Relaxed structures from a DFT study of a Si vacancy near the interface of SiO2 on Si(001) (model 3)

They can include metastable forms and reference structures, such as a clean host or a free molecule. Learned potentials proposed many of the starting structures, and made any amorphous part.

A periodic cell (H6O69Si132, charge +2), relaxed in r2SCAN:
207
Lattice="10.8886 0 0 0 10.8886 0 0.5359 0.1607 30.0152" pbc="T T T"
O 2.814 8.209 0.157
O 8.329 2.712 0.251
Si 4.396 4.1 0.62
Si 1.663 7.114 0.582
Si 3.936 9.333 0.596
Si 1.29 1.261 0.666
Si 7.254 1.57 0.749
Si 7.45 7.37 0.725
Si 9.14 9.09 0.702
Si 9.45 3.775 0.823
Si 2.82 5.414 1.844
Si 5.584 8.209 1.912
Si 2.836 0.046 1.961
Si 8.318 5.523 1.953
Si 0.087 8.216 1.963
Si 5.674 2.768 2.057
Si 8.311 10.839 2.078
Si 0.068 2.602 2.154
Si 4.221 6.774 3.224
Si 4.231 1.385 3.311
Si 1.487 4.088 3.292
Si 1.458 9.578 3.315
Si 6.981 4.171 3.37
Si 9.711 6.792 3.351
Si 6.842 9.565 3.373
Si 9.634 1.271 3.48
Si 2.855 8.159 4.622
Si 5.537 0.039 4.748
Si 2.855 2.744 4.679
Si 8.293 2.744 4.743
Si 0.16 5.432 4.717
Si 5.557 5.486 4.703
Si 8.275 8.169 4.675
Si 0.143 10.848 4.803
Si 4.208 4.109 6.036
Si 1.516 6.817 6.029
Si 4.179 9.521 6.036
Si 1.498 1.383 6.059
Si 6.916 1.395 6.076
Si 9.681 4.08 6.071
Si 6.924 6.83 6.057
Si 9.622 9.501 6.076
Si 5.56 2.76 7.426
Si 8.294 5.446 7.41
Si 2.86 5.466 7.427
Si 11.014 8.147 7.41
Si 5.555 8.189 7.432
Si 2.838 10.889 7.419
Si 8.28 10.902 7.434
Si 0.136 2.721 7.453
Si 4.196 1.388 8.738
Si 9.646 1.359 8.796
Si 1.508 4.091 8.772
Si 6.934 4.103 8.776
Si 4.205 6.826 8.798
Si 9.658 6.794 8.758
Si 1.458 9.533 8.753
Si 6.909 9.557 8.786
Si 5.532 0.057 10.129
Si 2.871 2.731 10.146
Si 11.024 5.439 10.126
Si 2.812 8.199 10.149
Si 8.291 8.161 10.108
Si 8.273 2.726 10.159
Si 5.585 5.46 10.158
Si 11.012 10.876 10.157
Si 1.514 1.356 11.476
Si 6.865 1.399 11.513
Si 4.243 4.079 11.507
Si 9.667 4.087 11.472
Si 1.477 6.794 11.488
Si 6.938 6.839 11.495
Si 9.642 9.491 11.48
Si 4.143 9.622 11.469
Si 11.046 2.712 12.805
Si 8.32 5.449 12.84
Si 2.896 5.466 12.836
Si 5.525 8.265 12.759
Si 8.209 10.835 12.774
Si 10.975 8.105 12.871
Si 2.828 10.945 12.948
Si 5.554 2.758 12.98
Si 9.586 1.33 14.005
Si 1.523 4.091 14.141
Si 4.252 6.903 14.137
Si 1.473 9.454 14.186
Si 6.843 9.547 14.198
Si 6.96 4.188 14.265
Si 9.595 6.791 14.283
Si 4.186 1.4 14.392
Si 10.733 10.669 15.346
Si 8.384 2.712 15.458
Si 11.069 5.402 15.529
Si 5.96 5.979 15.511
Si 7.871 7.883 15.551
Si 2.909 8.2 15.598
Si 3.037 3.07 15.666
Si 5.584 10.9 15.72
O 0.81 0.728 16.264
Si 10.065 3.691 16.762
Si 4.273 4.803 16.774
Si 1.737 6.59 16.844
Si 9.114 9.608 16.817
Si 7.254 1.253 16.891
Si 4.491 9.253 17.032
O 2.279 2.603 17.078
Si 0.758 2.016 17.248
O 3.008 5.678 17.359
O 8.248 10.903 17.352
O 4.908 3.963 17.994
H 9.549 4.14 18.075
O 0.873 7.104 18.121
O 9.964 9.068 18.094
H 3.684 9.975 18.065
O 6.886 2.23 18.157
O 11.214 1.399 18.661
O 7.23 4.904 18.735
Si 5.907 8.142 18.742
Si 6.257 3.594 18.797
O 9.197 6.687 18.792
Si 10.457 7.715 18.853
Si 7.656 6.404 19.262
O 6.25 9.611 19.437
O 4.805 7.405 19.718
Si 10.894 1.228 20.228
O 5.818 3.268 20.3
O 10.934 8.094 20.342
O 9.293 1.132 20.549
O 4.824 0.817 20.572
O 0.653 10.705 20.716
Si 5.711 10.37 20.787
O 0.631 2.527 20.914
O 7.69 6.379 20.888
O 3.264 2.875 20.97
Si 4.772 2.347 21.133
Si 4.523 7.69 21.297
Si 10.886 9.362 21.349
O 1.619 4.883 21.499
O 3.002 7.244 21.585
O 4.813 9.267 21.581
O 9.315 9.64 21.647
O 7.02 10.881 21.572
Si 8.603 0.203 21.7
Si 1.845 3.264 21.666
O 5.51 6.807 22.221
Si 6.986 6.167 22.334
Si 2.337 6.013 22.401
O 5.285 2.483 22.667
O 6.952 4.593 22.724
O 0.768 9.03 22.715
O 8.875 0.886 23.133
O 3.53 5.212 23.15
O 1.741 2.73 23.181
O 1.357 6.615 23.533
O 7.758 6.992 23.485
Si 6.211 3.439 23.594
H 2.161 3.205 23.904
Si 0.704 8.027 23.973
O 7.239 2.5 24.41
O 10.083 7.741 24.405
Si 8.132 1.16 24.53
O 5.311 4.197 24.711
Si 3.959 5.065 24.687
Si 8.638 7.211 24.812
O 7.225 10.753 24.939
O 1.468 8.69 25.217
O 2.737 4.218 25.345
O 4.139 6.511 25.371
O 9.303 1.412 25.616
O 8.744 5.776 25.577
O 5.476 8.802 25.736
O 8.005 8.337 25.8
H 2.925 10.63 25.941
Si 6.918 9.526 25.952
O 0.752 2.684 26.185
Si 4.581 7.639 26.439
Si 2.21 9.448 26.427
Si 2.029 3.56 26.627
Si 10.165 2.222 26.695
Si 8.977 5.163 27.048
O 9.375 3.59 27.082
O 3.273 8.371 27.059
O 3.116 2.606 27.35
O 5.274 4.178 27.448
O 6.937 10.176 27.449
O 1.126 9.934 27.544
O 1.64 4.773 27.616
O 5.431 6.856 27.594
O 5.397 1.469 27.728
O 10.175 6.031 27.75
O 10.399 1.189 27.937
O 7.612 5.333 27.893
Si 4.567 2.825 28.006
Si 6.029 5.452 28.127
Si 6.151 0.243 28.472
Si 0.591 5.531 28.563
Si 11.056 10.733 28.56
O 9.929 9.711 29.153
O 1.385 6.745 29.284
H 7.696 7.299 29.31
O 5.075 10.225 29.289
O 7.207 0.924 29.489
O 4.408 3.094 29.609
H 2.32 2.347 29.662
O 10.954 4.463 29.654
O 5.768 5.355 29.741
O 0.974 0.256 29.912

A periodic cell (H6O69Si132, charge -1, net moment 1 μB), relaxed in r2SCAN:
207
Lattice="10.8886 0 0 0 10.8886 0 0.5359 0.1607 30.0152" pbc="T T T"
O 2.799 8.212 0.147
O 8.304 2.726 0.246
Si 1.651 7.126 0.633
Si 3.916 9.334 0.634
Si 1.294 1.283 0.725
Si 4.393 4.115 0.687
Si 7.239 1.592 0.807
Si 7.452 7.394 0.771
Si 9.139 9.113 0.752
Si 9.427 3.778 0.853
Si 2.8 5.422 1.859
Si 5.566 8.222 1.929
Si 2.829 0.045 1.988
Si 8.32 5.531 1.966
Si 0.081 8.226 1.985
Si 5.671 2.785 2.095
Si 8.291 10.854 2.098
Si 10.917 2.6 2.176
Si 4.219 1.394 3.345
Si 1.47 4.083 3.312
Si 4.209 6.779 3.256
Si 6.982 4.189 3.412
Si 9.703 6.799 3.378
Si 1.446 9.582 3.358
Si 6.825 9.573 3.399
Si 9.613 1.267 3.528
Si 2.84 8.158 4.625
Si 2.838 2.748 4.681
Si 0.146 5.428 4.719
Si 5.541 5.488 4.711
Si 8.257 8.172 4.666
Si 5.519 0.041 4.758
Si 8.279 2.747 4.75
Si 0.127 10.851 4.817
Si 1.501 6.813 6.041
Si 4.16 9.518 6.049
Si 1.487 1.386 6.076
Si 6.899 1.399 6.092
Si 4.19 4.108 6.052
Si 9.667 4.077 6.085
Si 6.911 6.837 6.069
Si 9.6 9.492 6.087
Si 11.009 2.719 7.439
Si 5.538 2.757 7.413
Si 8.277 5.443 7.39
Si 2.841 5.46 7.414
Si 10.983 8.135 7.392
Si 5.538 8.19 7.418
Si 2.82 10.886 7.403
Si 8.26 10.894 7.417
Si 4.18 1.38 8.734
Si 1.434 9.522 8.733
Si 9.63 1.351 8.782
Si 1.488 4.085 8.772
Si 6.923 4.096 8.764
Si 4.186 6.825 8.788
Si 9.634 6.781 8.759
Si 6.888 9.553 8.786
Si 2.847 2.717 10.114
Si 8.26 2.716 10.118
Si 10.997 5.422 10.101
Si 5.568 5.453 10.112
Si 2.782 8.194 10.103
Si 8.264 8.15 10.083
Si 5.51 10.94 10.102
Si 10.991 10.862 10.115
Si 9.624 9.482 11.45
Si 4.107 9.615 11.437
Si 1.491 1.333 11.452
Si 6.86 1.389 11.485
Si 4.228 4.072 11.465
Si 9.654 4.056 11.459
Si 1.452 6.787 11.458
Si 6.907 6.823 11.478
Si 5.47 8.25 12.703
Si 8.205 10.828 12.731
Si 11.033 2.677 12.776
Si 8.291 5.418 12.789
Si 2.879 5.456 12.768
Si 10.951 8.098 12.822
Si 5.54 2.754 12.91
Si 2.797 10.923 12.916
Si 9.593 1.282 14.012
Si 1.546 4.058 14.086
Si 4.198 6.894 14.103
Si 6.811 9.53 14.119
Si 6.932 4.161 14.228
Si 9.569 6.768 14.217
Si 1.421 9.442 14.176
Si 4.173 1.41 14.325
Si 8.351 2.675 15.413
Si 11.059 5.367 15.422
Si 5.92 5.972 15.431
Si 7.806 7.84 15.438
Si 10.683 10.6 15.379
Si 3.057 3.058 15.629
Si 2.815 8.147 15.584
Si 5.571 10.909 15.625
O 0.703 0.578 16.441
Si 10.072 3.654 16.658
Si 4.289 4.806 16.758
Si 1.656 6.495 16.846
Si 9.016 9.479 16.754
Si 7.25 1.2 16.854
Si 4.359 9.352 16.918
O 2.274 2.522 17.012
Si 0.744 1.99 17.224
O 8.202 10.813 17.334
O 2.971 5.623 17.358
H 3.55 10.132 17.909
O 5.042 4.099 18.017
H 9.63 4.141 17.99
O 6.895 2.194 18.133
O 0.675 6.846 18.129
O 9.757 8.797 18.05
O 7.032 7.421 18.587
Si 5.689 8.364 18.64
O 0.368 1.599 18.742
Si 6.369 3.596 18.784
O 7.476 4.81 18.827
Si 10.231 7.454 18.854
Si 8.033 6.304 19.278
O 6.087 9.771 19.4
O 4.674 7.555 19.636
Si 10.915 1.221 20.251
O 5.881 3.241 20.281
O 10.795 7.973 20.301
O 9.309 1.164 20.58
O 0.586 10.61 20.58
O 4.731 0.853 20.692
Si 5.653 10.425 20.819
O 7.942 6.341 20.914
O 3.299 2.989 20.961
O 0.695 2.395 21.114
Si 4.792 2.414 21.143
Si 4.538 7.7 21.243
Si 10.801 9.285 21.245
O 6.996 10.94 21.548
O 1.592 4.852 21.631
O 3.04 7.214 21.607
O 4.844 9.259 21.63
O 9.248 9.626 21.581
Si 8.585 0.209 21.686
Si 1.901 3.239 21.755
O 5.606 6.761 22.01
Si 7.087 6.175 22.281
Si 2.363 6.013 22.457
O 0.704 8.989 22.615
O 5.296 2.571 22.677
O 7.031 4.614 22.723
O 8.875 0.831 23.143
O 3.576 5.237 23.195
O 1.949 2.681 23.264
O 7.733 7.036 23.489
Si 6.26 3.486 23.6
O 1.396 6.659 23.575
Si 0.692 8.071 23.939
H 2.318 3.205 23.982
O 7.277 2.514 24.387
O 10.079 7.762 24.394
Si 8.15 1.163 24.54
O 5.384 4.252 24.729
Si 4.01 5.088 24.734
Si 8.629 7.245 24.817
O 7.217 10.786 24.974
O 1.456 8.822 25.131
O 2.796 4.233 25.393
O 4.177 6.547 25.379
O 9.339 1.435 25.595
O 8.742 5.812 25.576
O 8.003 8.377 25.8
O 5.47 8.839 25.792
Si 6.915 9.563 26.002
H 2.932 10.676 25.979
O 0.756 2.734 26.196
Si 2.178 9.497 26.413
Si 4.567 7.67 26.479
Si 10.17 2.252 26.705
Si 2.036 3.595 26.671
O 9.347 3.612 27.048
O 3.215 8.38 27.018
Si 8.961 5.19 27.056
O 3.101 2.627 27.397
O 5.243 4.2 27.466
O 1.066 9.955 27.5
O 6.943 10.215 27.485
O 1.628 4.824 27.62
O 5.39 6.876 27.636
O 5.379 1.481 27.743
O 10.164 6.042 27.754
O 10.389 1.214 27.931
O 7.579 5.363 27.862
Si 4.561 2.84 28.056
Si 6.004 5.468 28.168
Si 6.131 0.264 28.526
Si 0.57 5.546 28.605
Si 11.05 10.759 28.581
O 9.934 9.749 29.187
O 1.357 6.756 29.32
O 5.052 10.223 29.297
H 7.703 7.32 29.351
O 7.175 0.958 29.527
O 4.427 3.108 29.643
O 10.921 4.441 29.639
H 2.336 2.408 29.762
O 5.771 5.356 29.768
O 1.037 0.298 29.863

A periodic cell (H6O69Si132, charge -1, net moment 1 μB), relaxed in r2SCAN:
207
Lattice="10.8886 0 0 0 10.8886 0 0.5359 0.1607 30.0152" pbc="T T T"
O 2.811 8.21 0.161
O 8.31 2.721 0.25
Si 1.668 7.121 0.646
Si 3.931 9.329 0.644
Si 1.295 1.267 0.716
Si 4.379 4.096 0.665
Si 7.246 1.579 0.797
Si 7.447 7.387 0.777
Si 9.142 9.094 0.754
Si 9.43 3.771 0.87
Si 2.805 5.411 1.864
Si 5.568 8.216 1.944
Si 2.834 0.045 1.986
Si 8.312 5.525 1.971
Si 0.081 8.215 1.99
Si 5.662 2.77 2.075
Si 8.292 10.844 2.094
Si 10.922 2.587 2.178
Si 4.213 1.394 3.347
Si 1.463 4.081 3.316
Si 4.204 6.774 3.262
Si 6.962 4.182 3.401
Si 9.694 6.796 3.383
Si 1.44 9.585 3.354
Si 6.823 9.575 3.406
Si 9.607 1.263 3.527
Si 2.829 8.16 4.622
Si 2.83 2.748 4.684
Si 8.265 2.747 4.741
Si 0.135 5.427 4.723
Si 5.532 5.483 4.713
Si 8.251 8.174 4.673
Si 5.51 0.043 4.761
Si 0.119 10.85 4.817
Si 1.487 6.822 6.04
Si 4.142 9.523 6.05
Si 1.471 1.391 6.077
Si 6.885 1.408 6.092
Si 4.176 4.113 6.056
Si 9.646 4.081 6.083
Si 6.897 6.839 6.07
Si 9.59 9.5 6.092
Si 10.988 2.725 7.438
Si 5.523 2.764 7.416
Si 8.259 5.448 7.396
Si 2.825 5.471 7.413
Si 10.973 8.146 7.396
Si 5.518 8.194 7.416
Si 2.801 10.893 7.407
Si 8.245 10.905 7.417
Si 4.156 1.393 8.736
Si 1.413 9.537 8.746
Si 9.604 1.366 8.789
Si 1.463 4.101 8.764
Si 6.897 4.107 8.773
Si 4.164 6.835 8.794
Si 9.617 6.796 8.755
Si 6.863 9.567 8.776
Si 5.486 0.062 10.1
Si 2.821 2.74 10.109
Si 8.231 2.73 10.132
Si 10.976 5.438 10.098
Si 5.541 5.465 10.127
Si 2.765 8.207 10.115
Si 8.238 8.167 10.07
Si 10.96 10.88 10.126
Si 1.458 1.37 11.447
Si 4.094 9.629 11.448
Si 6.819 1.402 11.494
Si 4.189 4.088 11.481
Si 9.62 4.093 11.459
Si 1.427 6.8 11.463
Si 6.889 6.846 11.474
Si 9.575 9.501 11.451
Si 5.471 8.27 12.715
Si 10.996 2.719 12.772
Si 2.846 5.479 12.793
Si 8.263 5.455 12.801
Si 10.895 8.105 12.806
Si 8.153 10.838 12.752
Si 5.498 2.764 12.925
Si 2.767 10.956 12.896
Si 9.536 1.336 13.986
Si 1.483 4.1 14.11
Si 4.196 6.921 14.107
Si 1.359 9.483 14.108
Si 6.89 4.194 14.22
Si 9.53 6.806 14.248
Si 6.78 9.538 14.178
Si 4.12 1.42 14.346
Si 10.665 10.68 15.322
Si 8.301 2.717 15.404
Si 11.003 5.407 15.472
Si 5.897 5.978 15.467
Si 7.815 7.886 15.526
Si 2.766 8.216 15.49
Si 2.993 3.082 15.63
Si 5.501 10.908 15.67
O 0.75 0.678 16.309
Si 9.999 3.686 16.691
Si 4.23 4.821 16.729
Si 7.18 1.25 16.837
Si 1.669 6.591 16.778
Si 9.043 9.611 16.761
Si 4.222 9.356 16.945
O 2.225 2.6 17.045
Si 0.699 2.031 17.196
O 2.955 5.703 17.311
O 8.175 10.907 17.325
O 5.134 8.154 17.691
O 4.861 4.057 18.024
H 9.516 4.122 18.024
H 3.481 10.073 18.023
O 6.79 2.223 18.119
O 0.835 7.129 18.084
O 9.886 9.078 18.069
O 11.169 1.508 18.664
Si 6.204 3.59 18.777
O 7.231 4.862 18.802
O 9.181 6.681 18.814
Si 10.42 7.738 18.807
Si 5.888 8.004 19.139
Si 7.686 6.333 19.37
O 6.278 9.581 19.542
Si 10.857 1.292 20.211
O 5.776 3.248 20.292
O 10.91 8.137 20.302
O 4.792 0.793 20.6
O 9.26 1.202 20.567
O 0.606 10.754 20.676
Si 5.717 10.381 20.856
O 0.6 2.558 20.958
O 3.237 2.841 20.999
O 7.873 6.219 20.992
Si 4.753 2.33 21.141
Si 4.711 7.697 21.189
Si 10.843 9.405 21.297
O 3.18 7.156 21.362
O 1.664 4.905 21.475
O 9.271 9.682 21.605
O 7.002 10.968 21.632
Si 8.591 0.258 21.713
Si 1.832 3.285 21.682
O 4.851 9.269 21.684
O 5.622 6.773 22.174
Si 2.454 6.047 22.3
Si 7.076 6.105 22.392
O 5.277 2.463 22.672
O 0.715 9.101 22.679
O 6.971 4.548 22.824
O 3.587 5.232 23.126
O 8.905 0.903 23.156
O 1.72 2.797 23.211
O 1.507 6.745 23.402
O 7.801 6.966 23.547
Si 6.186 3.389 23.641
H 2.074 3.318 23.939
Si 0.754 8.077 23.92
O 10.169 7.665 24.392
O 7.202 2.44 24.456
Si 8.159 1.143 24.563
O 5.251 4.125 24.739
Si 3.951 5.07 24.683
Si 8.713 7.191 24.855
O 7.291 10.711 24.959
O 1.51 8.761 25.155
O 2.678 4.299 25.337
O 4.194 6.512 25.347
O 9.333 1.433 25.628
O 8.801 5.759 25.615
O 8.101 8.339 25.831
O 5.55 8.766 25.758
Si 6.981 9.505 26.001
H 2.955 10.652 25.988
O 0.764 2.711 26.209
Si 4.617 7.623 26.447
Si 2.226 9.459 26.428
Si 2.041 3.593 26.649
Si 10.188 2.224 26.735
O 3.289 8.359 27.014
O 9.38 3.58 27.119
Si 9.008 5.159 27.103
O 3.166 2.637 27.293
O 5.339 4.157 27.457
O 1.115 9.905 27.524
O 6.961 10.178 27.476
O 5.434 6.829 27.605
O 5.391 1.444 27.741
O 1.665 4.777 27.667
O 10.214 6.025 27.774
O 10.427 1.165 27.937
O 7.635 5.357 27.915
Si 4.596 2.822 28.021
Si 6.05 5.439 28.172
Si 6.155 0.233 28.519
Si 0.61 5.527 28.632
Si 11.08 10.709 28.59
O 9.951 9.707 29.184
O 1.396 6.747 29.324
O 5.083 10.2 29.306
H 7.685 7.328 29.358
O 7.205 0.942 29.507
O 4.401 3.11 29.602
H 2.315 2.373 29.719
O 10.943 4.443 29.678
O 5.769 5.342 29.766
O 1.044 0.252 29.887

A periodic cell (H6O69Si132, charge -2), relaxed in r2SCAN:
207
Lattice="10.8886 0 0 0 10.8886 0 0.5359 0.1607 30.0152" pbc="T T T"
O 2.821 8.198 0.143
O 8.327 2.71 0.243
Si 1.672 7.115 0.642
Si 3.938 9.316 0.646
Si 1.306 1.276 0.733
Si 4.39 4.105 0.67
Si 7.256 1.578 0.801
Si 7.467 7.381 0.792
Si 9.147 9.094 0.762
Si 9.444 3.764 0.864
Si 2.816 5.411 1.864
Si 5.581 8.21 1.945
Si 2.844 0.029 1.985
Si 8.337 5.513 1.974
Si 0.091 8.211 1.985
Si 5.677 2.771 2.073
Si 8.302 10.839 2.096
Si 0.049 2.594 2.182
Si 4.235 1.381 3.342
Si 1.489 4.072 3.323
Si 4.226 6.763 3.264
Si 6.988 4.17 3.405
Si 9.72 6.784 3.384
Si 1.462 9.565 3.358
Si 6.843 9.562 3.41
Si 9.627 1.254 3.526
Si 2.858 8.145 4.622
Si 2.857 2.732 4.681
Si 8.29 2.734 4.74
Si 0.163 5.414 4.725
Si 5.555 5.469 4.71
Si 8.28 8.161 4.663
Si 5.532 0.029 4.759
Si 0.141 10.835 4.811
Si 1.524 6.8 6.045
Si 1.503 1.369 6.075
Si 6.918 1.386 6.093
Si 4.208 4.089 6.057
Si 9.68 4.058 6.085
Si 6.932 6.821 6.065
Si 4.176 9.501 6.053
Si 9.622 9.477 6.09
Si 0.135 2.702 7.437
Si 5.558 2.741 7.417
Si 2.864 5.444 7.416
Si 8.294 5.426 7.39
Si 11.009 8.125 7.395
Si 5.558 8.17 7.415
Si 2.836 10.869 7.404
Si 8.283 10.881 7.417
Si 4.199 1.359 8.736
Si 1.458 9.509 8.75
Si 9.648 1.337 8.793
Si 1.506 4.067 8.769
Si 6.943 4.077 8.77
Si 4.21 6.806 8.795
Si 9.659 6.766 8.752
Si 6.91 9.534 8.78
Si 2.867 2.702 10.114
Si 8.28 2.705 10.132
Si 5.589 5.429 10.132
Si 11.016 5.405 10.097
Si 8.293 8.136 10.078
Si 2.817 8.177 10.114
Si 11.007 10.849 10.133
Si 5.532 10.916 10.1
Si 1.513 1.329 11.466
Si 6.87 1.369 11.491
Si 4.245 4.038 11.487
Si 9.673 4.056 11.472
Si 1.484 6.758 11.457
Si 6.949 6.804 11.482
Si 9.637 9.462 11.466
Si 4.153 9.587 11.458
Si 5.532 8.222 12.723
Si 8.205 10.804 12.749
Si 11.052 2.683 12.792
Si 2.897 5.431 12.786
Si 8.321 5.414 12.821
Si 10.971 8.062 12.817
Si 5.555 2.714 12.937
Si 2.831 10.909 12.914
Si 9.599 1.277 13.995
Si 1.557 4.057 14.132
Si 4.267 6.843 14.098
Si 1.451 9.418 14.137
Si 6.943 4.141 14.235
Si 6.857 9.489 14.177
Si 9.601 6.775 14.257
Si 4.186 1.369 14.372
Si 10.763 10.639 15.324
Si 8.356 2.657 15.417
Si 11.08 5.379 15.494
Si 5.952 5.924 15.468
Si 7.924 7.89 15.532
Si 2.881 8.133 15.511
Si 3.069 3.035 15.657
Si 5.577 10.832 15.685
O 0.882 0.683 16.242
Si 10.068 3.642 16.679
Si 4.322 4.758 16.728
Si 9.159 9.57 16.746
Si 1.773 6.535 16.814
Si 7.257 1.166 16.857
Si 4.323 9.272 16.999
O 2.298 2.581 17.087
Si 0.773 1.999 17.17
O 8.274 10.844 17.343
O 3.056 5.64 17.351
H 3.45 10.09 17.904
O 5.006 4.024 18.022
H 9.618 4.044 18.032
O 0.986 7.104 18.143
O 9.967 8.99 18.062
O 6.856 2.108 18.162
O 11.198 1.423 18.612
Si 6.309 3.497 18.798
O 9.366 6.548 18.838
O 6.814 7.272 18.787
Si 10.534 7.684 18.824
O 7.42 4.691 18.868
Si 5.519 8.29 18.88
Si 7.878 6.173 19.353
O 6.05 9.788 19.403
Si 10.881 1.309 20.167
O 5.829 3.182 20.308
O 10.959 8.149 20.327
O 9.286 1.247 20.537
O 4.65 0.831 20.722
O 0.624 10.79 20.697
O 0.627 2.616 20.845
Si 5.646 10.456 20.825
O 3.25 2.997 20.972
O 7.983 6.201 20.977
Si 4.646 7.761 21.053
Si 4.721 2.388 21.168
Si 10.847 9.437 21.293
O 3.128 7.24 21.358
O 6.991 0.139 21.506
O 1.621 4.985 21.455
Si 1.811 3.365 21.623
O 9.265 9.72 21.556
Si 8.578 0.296 21.651
O 4.905 9.271 21.676
O 5.618 6.73 21.864
Si 2.422 6.115 22.287
Si 7.05 6.117 22.29
O 5.213 2.527 22.709
O 0.688 9.159 22.702
O 6.943 4.571 22.762
O 8.842 0.926 23.113
O 1.666 2.845 23.142
O 3.566 5.307 23.11
O 1.465 6.784 23.398
O 7.643 6.993 23.518
Si 6.167 3.449 23.633
H 2.044 3.333 23.881
Si 0.674 8.094 23.908
O 10.058 7.669 24.256
O 7.186 2.493 24.438
Si 8.124 1.178 24.532
O 5.262 4.227 24.726
Si 3.925 5.119 24.667
Si 8.62 7.212 24.788
O 7.24 10.758 24.939
O 1.364 8.72 25.212
O 2.676 4.292 25.303
O 4.129 6.559 25.345
O 9.317 1.453 25.583
O 8.757 5.798 25.574
O 8.054 8.376 25.774
O 5.507 8.802 25.76
H 2.866 10.633 25.88
Si 6.941 9.544 25.981
O 0.752 2.716 26.187
Si 4.575 7.658 26.45
Si 2.155 9.466 26.413
Si 2.029 3.603 26.625
Si 10.165 2.243 26.703
O 3.245 8.398 27.006
O 9.358 3.61 27.057
Si 8.985 5.191 27.061
O 3.152 2.657 27.288
O 5.322 4.169 27.445
O 1.096 9.96 27.531
O 6.951 10.206 27.458
O 1.641 4.801 27.619
O 5.395 6.844 27.592
O 5.372 1.452 27.745
O 10.199 6.039 27.741
O 10.383 1.19 27.913
O 7.61 5.386 27.872
Si 4.582 2.836 28.023
Si 6.029 5.456 28.158
Si 6.149 0.245 28.523
Si 0.593 5.535 28.611
Si 11.047 10.751 28.596
O 9.938 9.73 29.187
O 1.392 6.739 29.316
O 5.091 10.193 29.304
H 7.705 7.31 29.373
O 7.203 0.955 29.501
O 4.401 3.127 29.6
O 10.927 4.437 29.64
H 2.346 2.375 29.739
O 5.77 5.352 29.752
O 1.011 0.305 29.884
